Simulation summary

ordered RbCl0.25Br0.75 in Pm-3m, no. 221, under uniaxial strain of +2.4% in the [110] direction, other dimensions fixed
functional: BEEF-vdW
remark: without LO-TO splitting
top optical phonon: 93 cm-1

WMo2 intermetallic in P-1, no. 2, under biaxial strain of +3% in the (010) plane, other dimensions fixed
functional: r²SCAN
remark: without LO-TO splitting
top optical phonon: 236 cm-1